With HSE06 (partly with r²SCAN force constants) + T-matrix and Boltzmann transport, we obtain for H_C in 3C-SiC (uncharged, unpaired electrons: 1, H shifted off its ideal site) (remark: the same calculation in r2SCAN missed its lab check; leaves out scattering by the defect's spin or reorientation; may not be converged in the phonon mesh; from a small supercell, whose images affect the defect strongly) a critical defect density n_c for a 10% loss of lattice thermal conductivity (LTC) at 300 K of 2e+18 cm^-3 and a critical defect density n_c for a 50% loss of lattice thermal conductivity (LTC) at 300 K of 3.5e+19 cm^-3.